r2SCAN with spin–orbit coupling gives holes in Lu3TaO7 (C2221) a thermoelectric power (TEP) at 300 K with doping of 1e+18 per cubic centimetre of 611 μV/K, a thermoelectric power (TEP) at 300 K with doping of 1e+19 per cubic centimetre of 414 μV/K, a thermoelectric power (TEP) at 300 K with doping of 1e+20 per cubic centimetre of 229 μV/K and a thermoelectric power (TEP) at 300 K with doping of 1e+21 per cubic centimetre of 107 μV/K.
r2SCAN with spin–orbit coupling gives hole transport in BaCaSi (barium calcium silicide) (P4/nmm) (remark: The undoped crystal's own electrons and holes change the coefficient by 10 μV/K or more up to 10¹⁸ per cm³ at 300 K, up to 10²⁰ at 600 K and up to 10²⁰ at 900 K, and the second set's often at heavier doping and lower temperature too. Those values, of which some even have their sign reversed, hang on the gap, and on giving electrons and holes the same relaxation time. r2SCAN usually makes a gap too narrow. HSE06 gives these bands a gap of 0.44 eV) a thermoelectric power (TEP) at 300 K with doping of 1e+18 per cubic centimetre of 298 μV/K, a thermoelectric power (TEP) at 300 K with doping of 1e+19 per cubic centimetre of 349 μV/K, a thermoelectric power (TEP) at 300 K with doping of 1e+20 per cubic centimetre of 180 μV/K and a thermoelectric power (TEP) at 300 K with doping of 1e+21 per cubic centimetre of 50 μV/K.
HSE06 with spin–orbit coupling predicts that electrons in monoclinic Li2ZrO3 (C2/c) has a thermoelectric power (TEP) at 300 K with doping of 1e+18 per cubic centimetre of -477 μV/K, a thermoelectric power (TEP) at 300 K with doping of 1e+19 per cubic centimetre of -282 μV/K, a thermoelectric power (TEP) at 300 K with doping of 1e+20 per cubic centimetre of -114 μV/K and a thermoelectric power (TEP) at 300 K with doping of 1e+21 per cubic centimetre of -54 μV/K.
r2SCAN with spin–orbit coupling gives hole transport in C6H12Li2O12S2 (P-1) (remark: The holes are so heavy that they may hop rather than move in bands, which the calculation assumes) a thermoelectric power (TEP) at 300 K with doping of 1e+18 per cubic centimetre of 752 μV/K, a thermoelectric power (TEP) at 300 K with doping of 1e+19 per cubic centimetre of 554 μV/K, a thermoelectric power (TEP) at 300 K with doping of 1e+20 per cubic centimetre of 354 μV/K and a thermoelectric power (TEP) at 300 K with doping of 1e+21 per cubic centimetre of 146 μV/K.
r2SCAN with spin–orbit coupling gives hole transport in Mg4HgS5 (magnesium mercury sulfide) (R3m) a thermoelectric power (TEP) at 300 K with doping of 1e+18 per cubic centimetre of 565 μV/K, a thermoelectric power (TEP) at 300 K with doping of 1e+19 per cubic centimetre of 367 μV/K, a thermoelectric power (TEP) at 300 K with doping of 1e+20 per cubic centimetre of 171 μV/K and a thermoelectric power (TEP) at 300 K with doping of 1e+21 per cubic centimetre of 25 μV/K.
r2SCAN with spin–orbit coupling predicts that hole transport in brannerite-type magnesium metavanadate has a thermoelectric power (TEP) at 300 K with doping of 1e+18 per cubic centimetre of 722 μV/K, a thermoelectric power (TEP) at 300 K with doping of 1e+19 per cubic centimetre of 524 μV/K, a thermoelectric power (TEP) at 300 K with doping of 1e+20 per cubic centimetre of 327 μV/K and a thermoelectric power (TEP) at 300 K with doping of 1e+21 per cubic centimetre of 138 μV/K.
HSE06 with spin–orbit coupling gives n-type conduction in K2B2S7 (C2/c) a thermoelectric power (TEP) at 300 K with doping of 1e+18 per cubic centimetre of -624 μV/K, a thermoelectric power (TEP) at 300 K with doping of 1e+19 per cubic centimetre of -426 μV/K, a thermoelectric power (TEP) at 300 K with doping of 1e+20 per cubic centimetre of -232 μV/K and a thermoelectric power (TEP) at 300 K with doping of 1e+21 per cubic centimetre of -62 μV/K.
HSE06 with spin–orbit coupling predicts that hole transport in Zn2VO7P (Cm) has a thermoelectric power (TEP) at 300 K with doping of 1e+18 per cubic centimetre of 585 μV/K, a thermoelectric power (TEP) at 300 K with doping of 1e+19 per cubic centimetre of 388 μV/K, a thermoelectric power (TEP) at 300 K with doping of 1e+20 per cubic centimetre of 196 μV/K and a thermoelectric power (TEP) at 300 K with doping of 1e+21 per cubic centimetre of 55 μV/K.
HSE06 with spin–orbit coupling gives n-type conduction in calcium dioxide (CaO2) (Immm) a thermoelectric power (TEP) at 300 K with doping of 1e+18 per cubic centimetre of -556 μV/K, a thermoelectric power (TEP) at 300 K with doping of 1e+19 per cubic centimetre of -359 μV/K, a thermoelectric power (TEP) at 300 K with doping of 1e+20 per cubic centimetre of -174 μV/K and a thermoelectric power (TEP) at 300 K with doping of 1e+21 per cubic centimetre of -59 μV/K.
HSE06 with spin–orbit coupling predicts that n-type conduction in pyrochlore lanthanum stannate has a thermoelectric power (TEP) at 300 K with doping of 1e+18 per cubic centimetre of -357 μV/K, a thermoelectric power (TEP) at 300 K with doping of 1e+19 per cubic centimetre of -172 μV/K and a thermoelectric power (TEP) at 300 K with doping of 1e+20 per cubic centimetre of -49 μV/K.
HSE06 with spin–orbit coupling predicts that n-type conduction in In2TeSe4 (I4/m) has a thermoelectric power (TEP) at 300 K with doping of 1e+18 per cubic centimetre of -420 μV/K, a thermoelectric power (TEP) at 300 K with doping of 1e+19 per cubic centimetre of -229 μV/K, a thermoelectric power (TEP) at 300 K with doping of 1e+20 per cubic centimetre of -80 μV/K and a thermoelectric power (TEP) at 300 K with doping of 1e+21 per cubic centimetre of -35 μV/K.
r2SCAN with spin–orbit coupling predicts that n-type conduction in NbO5As (P4/n) has a thermoelectric power (TEP) at 300 K with doping of 1e+18 per cubic centimetre of -515 μV/K, a thermoelectric power (TEP) at 300 K with doping of 1e+19 per cubic centimetre of -319 μV/K, a thermoelectric power (TEP) at 300 K with doping of 1e+20 per cubic centimetre of -143 μV/K and a thermoelectric power (TEP) at 300 K with doping of 1e+21 per cubic centimetre of -37 μV/K.
HSE06 with spin–orbit coupling gives electrons in InSeS (P21/c) a thermoelectric power (TEP) at 300 K with doping of 1e+18 per cubic centimetre of -478 μV/K, a thermoelectric power (TEP) at 300 K with doping of 1e+19 per cubic centimetre of -282 μV/K, a thermoelectric power (TEP) at 300 K with doping of 1e+20 per cubic centimetre of -113 μV/K and a thermoelectric power (TEP) at 300 K with doping of 1e+21 per cubic centimetre of -22 μV/K.
HSE06 with spin–orbit coupling gives n-type conduction in digallium pentatelluride (Ga2Te5) (Cc) a thermoelectric power (TEP) at 300 K with doping of 1e+18 per cubic centimetre of -550 μV/K, a thermoelectric power (TEP) at 300 K with doping of 1e+19 per cubic centimetre of -352 μV/K, a thermoelectric power (TEP) at 300 K with doping of 1e+20 per cubic centimetre of -159 μV/K and a thermoelectric power (TEP) at 300 K with doping of 1e+21 per cubic centimetre of -15 μV/K.
r2SCAN with spin–orbit coupling predicts that holes in LiGa(NH2)4 (P21) has a thermoelectric power (TEP) at 300 K with doping of 1e+18 per cubic centimetre of 626 μV/K, a thermoelectric power (TEP) at 300 K with doping of 1e+19 per cubic centimetre of 429 μV/K, a thermoelectric power (TEP) at 300 K with doping of 1e+20 per cubic centimetre of 236 μV/K and a thermoelectric power (TEP) at 300 K with doping of 1e+21 per cubic centimetre of 80 μV/K.
r2SCAN with spin–orbit coupling predicts that electrons in Li2MgSiO4 (P21/c) has a thermoelectric power (TEP) at 300 K with doping of 1e+18 per cubic centimetre of -407 μV/K, a thermoelectric power (TEP) at 300 K with doping of 1e+19 per cubic centimetre of -216 μV/K and a thermoelectric power (TEP) at 300 K with doping of 1e+20 per cubic centimetre of -69 μV/K.
r2SCAN with spin–orbit coupling gives n-type conduction in HgAg2SiS4 (Pmn21) a thermoelectric power (TEP) at 300 K with doping of 1e+18 per cubic centimetre of -295 μV/K, a thermoelectric power (TEP) at 300 K with doping of 1e+19 per cubic centimetre of -123 μV/K and a thermoelectric power (TEP) at 300 K with doping of 1e+20 per cubic centimetre of -35 μV/K.
r2SCAN with spin–orbit coupling gives n-type conduction in GaAl3Sb4 (gallium aluminum antimonide) (P-43m) (remark: The undoped crystal's own electrons and holes change the coefficient by 10 μV/K or more up to 10¹⁸ per cm³ at 900 K, and the second set's often at heavier doping and lower temperature too. Those values hang on the gap, and on giving electrons and holes the same relaxation time. r2SCAN usually makes a gap too narrow. HSE06 gives these bands a gap of 0.90 eV) a thermoelectric power (TEP) at 300 K with doping of 1e+18 per cubic centimetre of -238 μV/K, a thermoelectric power (TEP) at 300 K with doping of 1e+19 per cubic centimetre of -87 μV/K and a thermoelectric power (TEP) at 300 K with doping of 1e+20 per cubic centimetre of -39 μV/K.
HSE06 with spin–orbit coupling predicts that n-type conduction in cesium aluminum bromide (CsAlBr4) (Pnma) has a thermoelectric power (TEP) at 300 K with doping of 1e+18 per cubic centimetre of -366 μV/K, a thermoelectric power (TEP) at 300 K with doping of 1e+19 per cubic centimetre of -180 μV/K and a thermoelectric power (TEP) at 300 K with doping of 1e+20 per cubic centimetre of -53 μV/K.
HSE06 with spin–orbit coupling predicts that hole transport in Sr2Zr3O8 (strontium zirconium oxide) (C2/m) has a thermoelectric power (TEP) at 300 K with doping of 1e+18 per cubic centimetre of 688 μV/K, a thermoelectric power (TEP) at 300 K with doping of 1e+19 per cubic centimetre of 490 μV/K, a thermoelectric power (TEP) at 300 K with doping of 1e+20 per cubic centimetre of 295 μV/K and a thermoelectric power (TEP) at 300 K with doping of 1e+21 per cubic centimetre of 126 μV/K.
HSE06 with spin–orbit coupling predicts that n-type conduction in CaB5O7F3 (Cmc21) has a thermoelectric power (TEP) at 300 K with doping of 1e+18 per cubic centimetre of -433 μV/K, a thermoelectric power (TEP) at 300 K with doping of 1e+19 per cubic centimetre of -240 μV/K and a thermoelectric power (TEP) at 300 K with doping of 1e+20 per cubic centimetre of -81 μV/K.
r2SCAN with spin–orbit coupling predicts that electrons in CuGaTeSe (I212121) (remark: The undoped crystal's own electrons and holes change the coefficient by 10 μV/K or more up to 10¹⁸ per cm³ at 900 K, and the second set's often at heavier doping and lower temperature too. Those values hang on the gap, and on giving electrons and holes the same relaxation time. r2SCAN usually makes a gap too narrow. HSE06 gives these bands a gap of 1.09 eV) has a thermoelectric power (TEP) at 300 K with doping of 1e+18 per cubic centimetre of -179 μV/K, a thermoelectric power (TEP) at 300 K with doping of 1e+19 per cubic centimetre of -62 μV/K and a thermoelectric power (TEP) at 300 K with doping of 1e+20 per cubic centimetre of -53 μV/K.
HSE06 with spin–orbit coupling gives hole transport in ZnCu2GeTe2S2 (C2) a thermoelectric power (TEP) at 300 K with doping of 1e+18 per cubic centimetre of 467 μV/K, a thermoelectric power (TEP) at 300 K with doping of 1e+19 per cubic centimetre of 281 μV/K, a thermoelectric power (TEP) at 300 K with doping of 1e+20 per cubic centimetre of 137 μV/K and a thermoelectric power (TEP) at 300 K with doping of 1e+21 per cubic centimetre of 54 μV/K.
r2SCAN with spin–orbit coupling predicts that n-type conduction in CuYCaTe2Se (Cmcm) (remark: The undoped crystal's own electrons and holes change the coefficient by 10 μV/K or more up to 10¹⁸ per cm³ at 900 K, and the second set's often at heavier doping and lower temperature too. Those values hang on the gap, and on giving electrons and holes the same relaxation time. r2SCAN usually makes a gap too narrow. HSE06 gives these bands a gap of 1.01 eV) has a thermoelectric power (TEP) at 300 K with doping of 1e+18 per cubic centimetre of -441 μV/K, a thermoelectric power (TEP) at 300 K with doping of 1e+19 per cubic centimetre of -247 μV/K, a thermoelectric power (TEP) at 300 K with doping of 1e+20 per cubic centimetre of -86 μV/K and a thermoelectric power (TEP) at 300 K with doping of 1e+21 per cubic centimetre of -25 μV/K.